Simulation summary

Formula  Space group  Case  Method  Result  observed
tetragonal YHfGa6  P4/mmm  -  the bands' velocities (r²SCAN, with PBEsol's spin-orbit correction)  unscreened plasma frequency (r2SCAN, spin-orbit corrected where applicable) 5.69 eV  -
trigonal Li2TeCl6  P-31m  -  r²SCAN+rVV10  splitting between the lowest and next conduction bands at the conduction band minimum 0.00 eV; minimum splitting between the top two valence bands near the VBM 0.60 eV; m_h* along the lightest direction 0.94 m_0; hole effective mass in the heaviest direction 1.96 m_0; splitting between the spin-up and spin-down valence band maxima 0.00 eV; splitting between the top two valence bands at the VBM 0.69 eV  -
orthorhombic Y3AsO7  Cmcm  no spin  DFT (r2SCAN)  density 5.53 g/cm3; atomisation energy per atom 6.35 eV/atom  -
tetragonal SnP  -  -  DFT (r2SCAN)  density 5.55 g/cm3; formation energy with respect to competing phases 41 meV/atom; atomisation energy per atom 3.33 eV/atom; density of states at the Fermi level 0.24 per eV per atom  density 5.68 g/cm³ (GeP type, tetragonal, high-pressure phase quenched to ambient, powder X-ray diffraction)
tetragonal TiW7  P4/mmm  -  the Boltzmann equation for a metal (r²SCAN, scaled by Ziman's formula, with PBEsol's spin-orbit correction)  ρ_ph(77 K) from Ziman's formula (r2SCAN, with any SOC correction) 0.70 μΩ·cm  -
tetragonal Mn2Pd4InSb  P4/mmm  -  r²SCAN, from the optical spectrum  free-carrier plasma frequency ω_p 5.89 eV  -
monoclinic Y2HgO4  C2/m  -  a fit to the RPA's screening (on r²SCAN's bands)  inverse range of the dielectric screening 1.39 Å⁻¹  -
Ba3CdNb2O9  P-3m1  -  DFT (r2SCAN)  high-frequency relative permittivity 4.62; lowest optical phonon frequency at Γ 69 cm^-1; highest phonon frequency at Γ with the non-analytical term correction 816 cm^-1  -
monoclinic La3Nb8O24(4 2 -1) slab  C2/m  -  DFT (r2SCAN)  work function 4.58 eV  -
K2Cu3US5  Cmcm  -  r²SCAN+rVV10  bulk modulus B 42 GPa  -
cubic ScNi2Ga  Fm-3m  -  DFT (r2SCAN)  electron-phonon resistivity at 300 K 19.9 μΩ·cm  -
orthorhombic BaAu2SiSe4  I222  -  r²SCAN+rVV10  static ε_r 12.6  -
rhombohedral CuScS2  R-3m  -  HSE06, without spin-orbit coupling  calculated photodiode band gap 2.40 eV  -
tetragonal HfZr4C5  I4/mmm  -  DFT (r2SCAN)  electrical resistivity due to phonon scattering at 300 K in the direction of highest conductivity, calculated with r²SCAN 18.27 μΩ·cm  -
CdBeTe2  I-42d  temperature: 300, mass of: Cd, mass: 24.3  Boltzmann equation in the hybrid HSE06, with Cd's mass set to 24.3  average lattice thermal conductivity at 300 K from the Boltzmann transport equation (HSE06, mass of one element changed) 14.45 W/m·K; largest eigenvalue of the κ_l tensor at 300 K (Peierls–Boltzmann equation, HSE06, mass of one species rescaled) 15.20 W/m·K; phonon thermal conductivity κ_ph in the lowest-κ direction at 300 K, from the Boltzmann equation with the HSE06 hybrid functional and a modified mass for one element 12.94 W/m·K; lattice thermal conductivity anisotropy ratio κ_max/κ_min at 300 K (BTE, HSE06, one element's mass changed) 1.18; directionally averaged lattice thermal conductivity of the isotopically pure crystal at 300 K from the Boltzmann transport equation using HSE06, with an altered atomic mass for one element 16.05 W/m·K; mean relative phonon linewidth at 300 K (BTE, HSE06, one element's mass changed) 0.60 %  -
rhombohedral La2TeI2  R-3m  -  rev-vdW-DF2  density 5.73 g/cm3; formation energy with respect to competing phases -2 meV/atom; density of states at the Fermi level 0.57 per eV per atom  -
malayaite (CaSnSiO5)  -  -  r²SCANh  high-frequency relative permittivity 3.10; lowest optical phonon frequency at Γ 23 cm^-1; highest phonon frequency at Γ with the non-analytical term correction 1021 cm^-1  -
orthorhombic Cd4TeSe3  Pmm2  -  r²SCAN+rVV10  enthalpy of formation -0.67 eV/atom  -
cubic Mn3Fe20B6  Fm-3m  -  DFT (r2SCAN)  enthalpy of formation -0.12 eV/atom  -
cubic PbS2  Fd-3m  -  hybrid DFT (HSE06)  calculated E_g^dir 1.10 eV; calculated energy gap including spin-orbit interaction 1.04 eV  -
tetragonal NiRhGe4(1 0 1) slab  P4/mmm  no spin  DFT (r2SCAN)  work function 4.58 eV  -
monoclinic AgMg2InS4  Cm  -  hybrid DFT (HSE06)  volume per atom 23.7 Å^3/atom  -
stannite Cu2CdSiTe4  I-42m  -  derived from AMSET without the carriers' screening of phonons (r²SCAN's bands fitted to HSE06's, with spin-orbit coupling), and from the phonons' Boltzmann equation (r²SCAN)  figure of merit zT at 600 K and optimal hole doping, with κ_l scaled from its 300 K value 0.497  -
hexagonal Ca3SbBO3  P6_3/mmc  -  DFT (r2SCAN)  density 3.43 g/cm3; formation energy with respect to competing phases -42 meV/atom; atomisation energy per atom 5.54 eV/atom  -
NpCuPO  P4/nmm  -  r²SCAN, harmonic  r²SCAN maximum phonon frequency ω_max 508 cm^-1; lowest wavenumber of the cell-doubling phonons calculated with r2SCAN (negative if imaginary) 44 cm^-1; ratio of the frequencies just above and just below the lowest phonon gap in r2SCAN (1 for a gapless spectrum) 1.24; harmonic vibrational heat capacity per unit volume at 298 K calculated with r2SCAN 2.472 MJ/(m³·K)  -
tetragonal ThGeTe  I4/mmm  -  r²SCAN+rVV10, for the best-conducting or the mean polarisation  lowest plasmon energy ħω_p (highest-conductivity or averaged polarization) 1.22 eV  -
monoclinic SrTi(PO4)2  C2/c  temperature: 300, grain: 20, mass of: Sr, mass: 24.3  Boltzmann equation in r²SCAN, with Sr's mass set to 24.3  average lattice thermal conductivity at 300 K (BTE, r2SCAN) with the atomic mass of one element changed 3.53 W/m·K; lattice thermal conductivity along the most conductive direction at 300 K (BTE, r2SCAN, atomic mass of one element changed) 5.00 W/m·K; smallest principal component of the lattice thermal conductivity tensor at 300 K from the Boltzmann transport equation with r²SCAN and a modified mass for one element 2.19 W/m·K; lattice thermal conductivity anisotropy κ_max/κ_min at 300 K with one element's mass changed (BTE, r2SCAN) 2.28; orientationally averaged lattice thermal conductivity κ_l at 300 K with monoisotopic elements and mass substitution on one species (Peierls–Boltzmann equation, r2SCAN) 3.53 W/m·K; average phonon linewidth-to-frequency ratio at 300 K from the r2SCAN Boltzmann transport equation with the mass of one element modified 2.42 %  -
CuC2S2O6F6  P-1  -  r²SCAN+U+rVV10  maximum on-site magnetic moment 0.78 μB; μ_0M_s 0.00 T; energy gain of the FM state over the most stable alternative spin configuration -4 meV per magnetic atom  -
trigonal Y3CSe2  P-3m1  -  DFT (r2SCAN)  minimum plasma frequency over polarization directions 3.69 eV; intermediate principal plasma energy normalized to the largest 1; α_sol (flat surface) 60 %; localized surface plasmon resonance quality factor −ε_1/ε_2 at 1550 nm 3.98; reflectivity R(λ = 1550 nm) 90 %; reflectance contrast between polarisations at 1550 nm 3 points  -
orthorhombic YAlS3  Ama2  -  DFT (r2SCAN)  volume per atom 26.5 Å^3/atom  -
tetragonal Sc4HfN5  I4/mmm  -  DFT (r2SCAN)  calculated electronic band gap 0.00 eV  -
trigonal GeSiO4  P3_121  -  an optimally tuned hybrid (PBE-based)  tuned short-range Fock exchange fraction α 34.9 %; spread of the WF selected for tuning 1.43 Å²  -